Simulation summary

We ran r2SCAN+rVV10 on Be2KCsCl6 in C2/c and found that its ΔE_f is -1.96 eV atom⁻¹.
We ran r2SCAN meta-GGA on Pd2Al3 in I4/mmm and found that its incompressibility is 151 GPa.
We ran r2SCAN meta-GGA on Cr2Ti4C3P3 in C2/c and found that its unscreened plasma frequency is 1.23 eV, its root mean square (RMS) electron velocity on the Fermi surface is 1.19 ×10⁵ m/s, its resistivity–mean free path product (ρλ) is 46.6 ×10⁻¹⁶ Ω m², its lowest free-carrier plasma energy is 1.19 eV, its Drude plasma energy (maximum over directions) is 1.27 eV and its ρ × λ (best axis) is 43.8 ×10⁻¹⁶ Ω m².
We ran r2SCAN meta-GGA on Cu3LaSr2O6 in P4/mmm and found that its valence-band separation E_v1 − E_v2 within the VBM spin channel is 0.00 eV.